With r²SCAN, we obtain for Pb₂SnS₃ (#71) a ΔH_f of -0.59 eV/atom.